We ran DFT-r2SCAN on Ge1 Ni6 Zn2 (space group P-62m) and found that its density of states within about 0.4 eV of the Fermi level is 0.830 states/eV per atom.
When the (001) surface plane of Se1 Te1 (space group P2_12_12_1) (11.2 Å film) is calculated with HSE12s (remark: doubtful: this k-mesh is coarse for a metal), the ionization potential is 5.1 eV.
When a Pt-for-Co substitution (Pt_Co) in Al11 Co1 (space group P-3m1) (1 in 4) is calculated with DFT-PBEsol, the substitution energy is -0.9 eV.
When a neutral Zn-on-Ga antisite (10-fold site) in Zn7Ga3 (space group P-1) (30-atom cell, Ga-rich) is calculated with DFT-HSE06 (remark: doubtful: it includes the strain energy of another functional's geometry), the formation energy is -0.2 eV.
When a Ni-for-Cd substitution (Ni_Cd) in stannite Cu2CdGeTe4 (1 in 4) is calculated with DFT-r2SCAN, the lattice constant a is 6.116 Å, the lattice constant c is 11.95 Å, the mean distance from the doped site to its 4 nearest neighbours is 2.544 Å and the change in volume per atom is -2.543 %.
We ran DFT-r2SCAN on the (11-20) surface plane of Al3 In2 P4 Sb1 (space group R3m) (8.2 Å film) and found that its ionization potential is 5.4 eV.
We ran DFT-r2SCAN on the (100) surface plane of ordered Ga0.6Al0.4P (space group C2) (17.2 Å film) and found that its surface energy is 1.5 J/m2.
When Rh substituting for Cr in AlB2-type CrB2 (space group P6/mmm) (1 in 8) is calculated with DFT-r2SCAN, the lattice constant a is 2.995 Å, the lattice constant c is 3.075 Å, the mean distance from the doped site to its 12 nearest neighbours is 2.352 Å and the change in volume per atom is 1.725 %.
We ran DFT-r2SCAN on MgZn2Se3 (space group P3m1) and found that its volume is 24 Å³/atom.
We ran rVV10 on Br6 Cu2 Ir1 (space group R-3) and found that its density of states within about 0.4 eV of the Fermi level is 0.807 states/eV per atom, its spin polarisation near the Fermi level is -30.76 % and its largest spin moment on one atom is 0.248 μB.
We ran HSE06+D3 on an atomically thin sheet of Bi2 S1 Se2 (space group R3m) (1 layer) and found that its cleavage energy is 0.2 J/m2.
When a W-for-vanadium substitution (W_V) in Ca1 O5 V2 (space group Pmmn) (1 in 8) is calculated with DFT-r2SCAN, the lattice constant a is 3.594 Å, the lattice constant b is 11.36 Å, the lattice constant c is 4.941 Å, the mean distance from the doped site to its nearest neighbour is 1.747 Å and the change in volume per atom is 1.339 %.